DFT results

At the rev-vdW-DF2 level, orthorhombic Rb2Pd3Se4 [Fmmm] shows a V/N of 26.9 Å3/atom.
According to SOGGA11, cubic TiNb6In [Pm-3] has a V/N of 18.5 Å3/atom.
At the mBEEF level, Ca4PNBr2 [P2/m] shows a V/N of 24.6 Å3/atom.
At the DFT (PBEsol) level, orthorhombic SrCuZn2Sn [Imm2] shows a V/N of 20.4 Å3/atom.